First-principles data

Within LC-ωPBE-D3(BJ)/SMD//B3LYP-D4, the aqueous cleavage of the Si-O bond of Si(CH2OH)(OH)2-OSiH3 (a cluster model of a low-k film or a silane's monolayer) by F⁻ (3 further explicit waters, etchant at 1 mol/L, associative path) (remark: this method missed its lab check) is found to have a Gibbs energy of the reactant complex relative to the separated reactants (25 °C) of 21.6 kJ/mol, a Gibbs energy of the first transition state relative to the separated reactants (Si-F forms, 25 °C) of 43.2 kJ/mol, a Gibbs energy of the intermediate relative to the separated reactants (adduct, 25 °C) of 29.2 kJ/mol, a Gibbs energy of the second transition state relative to the separated reactants (Si-O breaks, 25 °C) of 65.1 kJ/mol and a Gibbs energy of the product complex relative to the separated reactants (25 °C) of 41.6 kJ/mol. Within ωB97M-V/C-PCM//B3LYP-D4, the aqueous cleavage of the Si-O bond of Si(CH3)2-O in the ring Si(CH3)2O(SiH2O)3 (a cluster model of a low-k organosilicate) by water (3 further explicit waters, in pure water, direct path with no adduct) (remark: this method missed its lab check) is found to have a Gibbs energy of the reactant complex relative to the separated reactants (25 °C) of 33.8 kJ/mol, a Gibbs energy of the transition state relative to the separated reactants (Si-O forms, Si-O breaks and 4 H transfers, 25 °C) of 143.2 kJ/mol and a Gibbs energy of the product complex relative to the separated reactants (25 °C) of 34.7 kJ/mol. the aqueous cleavage of the Si-Si bond of SiH(OSiH3)(SiH3)-SiH3 (a cluster model of silicon's native oxide) by acid hydrolysis with H3O⁺ (3 further explicit waters, etchant at 1 mol/L, direct path with no adduct) was studied in DLPNO-CCSD(T)/CBS//B3LYP-D4 plus ωB97M-V/SMD solvation (remark: this method missed its lab check; probably too high, as the hydronium must stay beside the bond), where its Gibbs energy of the reactant complex relative to the separated reactants (25 °C) equals 44.2 kJ/mol, its Gibbs energy of the transition state relative to the separated reactants (Si-O forms, Si-Si breaks and 2 H transfers, 25 °C) equals 180.2 kJ/mol and its Gibbs energy of the product complex relative to the separated reactants (25 °C) equals -43.5 kJ/mol. aqueous HF attack breaking the Si-O bond at Si(CH3)2-O in the low-κ organosilicate ring model Si(CH3)2O(SiH2O)3 (associative attack at 1 molar etchant, with 3 more water molecules included explicitly) was studied in LC-ωPBE-D3(BJ)/SMD//B3LYP-D4 (remark: this method missed its lab check), where its Gibbs energy of the reactant complex relative to the separated reactants (25 °C) equals 32.9 kJ/mol, its Gibbs energy of the intermediate relative to the separated reactants (adduct, 25 °C) equals 99.2 kJ/mol and its Gibbs energy of the product complex relative to the separated reactants (25 °C) equals 22.7 kJ/mol. Within PBE0-D3(BJ)/SMD//B3LYP-D4, the wet-etch reaction in which HF in water breaks the Si-Si bond of silicon modeled as a SiH(SiH3)2-SiH3 cluster (associative attack at 1 molar etchant, with 4 more water molecules included explicitly) (remark: this method missed its lab check) is found to have a Gibbs energy of the reactant complex relative to the separated reactants (25 °C) of 30.5 kJ/mol, a Gibbs energy of the first transition state relative to the separated reactants (Si-F forms and 2 H transfers, 25 °C) of 87.9 kJ/mol, a Gibbs energy of the intermediate relative to the separated reactants (adduct, 25 °C) of 82.9 kJ/mol, a Gibbs energy of the second transition state relative to the separated reactants (Si-Si breaks and H transfer, 25 °C) of 127.6 kJ/mol and a Gibbs energy of the product complex relative to the separated reactants (25 °C) of -8.0 kJ/mol. aqueous-phase scission of the gallium–oxygen bond in Ga(OH)F(H2O)-OGa(OH)2(H2O) (a molecular model for Ga2O3) by the HF2⁻ ion (extra explicit waters: 3, etchant: 1 M, path: new group binds to the metal first) was studied in ωB97M-V/SMD//B3LYP-D4 (remark: this method missed its lab check; includes the metal's uptake of water; the metal may hold too few waters; forms with a further bridge, which can be much lower, were left out), where its Gibbs energy of the reactant complex relative to the separated reactants (25 °C) equals -17.5 kJ/mol and its Gibbs energy of the first transition state relative to the separated reactants (Ga-F forms, 25 °C) equals 3.7 kJ/mol. Within ωB97M-V/C-PCM//B3LYP-D4, the aqueous-phase hydrolysis of the Sn-O linkage by water in the Sn(OH)3-OSn(OH)3 cluster representing SnO2 (hydrolysis in pure water, 3 additional explicit water molecules) (remark: this method missed its lab check; includes the metal's uptake of water; the metal may hold too few waters; forms with a further bridge, which can be much lower, were left out) is found to have a Gibbs energy of the reactant complex relative to the separated reactants (25 °C) of -103.5 kJ/mol, a Gibbs energy of the transition state relative to the separated reactants (Sn-O breaks, 25 °C) of -55.4 kJ/mol and a Gibbs energy of the product complex relative to the separated reactants (25 °C) of -60.8 kJ/mol. Within r2SCAN-D4/SMD//B3LYP-D4, cleavage of the Si(OH)2-Si back bond (the Si-Si bond) by aqueous HF and H3O⁺ on an edge of a ten-atom Si cluster capped with H, representing a Si(100) face (1 M pre-complexed etchant, +3 explicit H2O, associative route) (remark: this method missed its lab check) is found to have a Gibbs energy of the reactant complex relative to the separated reactants (25 °C) of 23.5 kJ/mol, a Gibbs energy of the first transition state relative to the separated reactants (Si-F forms and 2 H transfers, 25 °C) of 71.1 kJ/mol, a Gibbs energy of the intermediate relative to the separated reactants (adduct, 25 °C) of 60.0 kJ/mol, a Gibbs energy of the second transition state relative to the separated reactants (Si-Si breaks and 3 H transfers, 25 °C) of 82.9 kJ/mol and a Gibbs energy of the product complex relative to the separated reactants (25 °C) of -76.2 kJ/mol.